First-principles data

We ran r2SCAN+rVV10 on platinum cluster containing 6 atoms, supported on rhodium(111) (lowest-energy isomer identified, without surface reaction) (remark: this method missed its lab check; a larger cell may hold a lower, longer shape; the program warned about an electronic state; the slab's magnetism may be an artefact) and found that its energy per atom to break the cluster up completely into isolated adatoms on the surface is 0.68 eV, its E_(N−1) + E_1 − E_N (adsorbed clusters and isolated adatom) is 1.29 eV, its E/atom above the bulk metal is 0.47 eV, its E_b/n relative to isolated gas-phase atoms (positive = bound) is 5.64 eV, its fragmentation energy into adsorbed clusters of 4 and 2 atoms is 1.87 eV and its fragmentation energy into adsorbed clusters of 3 and 3 atoms is 1.42 eV.

When a 6-atom Sb cluster on bare rutile TiO2(110) (lowest form found, unreacted with the surface) is calculated with r2SCAN+rVV10 (remark: this method missed its lab check; depends on the slab's thickness), the energy per atom to break the cluster up completely into isolated adatoms on the surface is 1.19 eV, the E_(N−1) + E_1 − E_N (adsorbed clusters and isolated adatom) is 1.18 eV, the E_b/n relative to isolated gas-phase atoms (positive = bound) is 2.50 eV, the fragmentation energy into adsorbed clusters of 4 and 2 atoms is 1.13 eV and the fragmentation energy into adsorbed clusters of 3 and 3 atoms is 0.60 eV.

We ran DFT-PBEsol on a 4-atom Ta cluster on bare GaN(10-10) (lowest form found, unreacted with the surface) (remark: the same calculation in r2SCAN+rVV10 missed its lab check; the intact adatom is only metastable; rests on an intact structure that is metastable against reacting with the surface; the flat form isn't level) and found that its energy per atom to break the cluster up completely into isolated adatoms on the surface is 0.46 eV and its E_(N−1) + E_1 − E_N (adsorbed clusters and isolated adatom) is 1.34 eV.

When an adsorbed Co4 cluster on an α-cristobalite SiO2(101) slab with areal densities of 2.4 nm⁻² for OSi(CH3)3 and 2.4 nm⁻² for OH (lowest-energy isomer identified, without surface reaction) is calculated with r2SCAN+rVV10 (remark: this method missed its lab check; may include a change of the surface itself; an atom lies within the surface; rests on an intact structure that is metastable against reacting with the surface), the energy per atom to break the cluster up completely into isolated adatoms on the surface is 1.53 eV, the E_(N−1) + E_1 − E_N (adsorbed clusters and isolated adatom) is 2.44 eV, the E_b/n relative to isolated gas-phase atoms (positive = bound) is 2.34 eV and the fragmentation energy into adsorbed clusters of 2 and 2 atoms is 2.38 eV.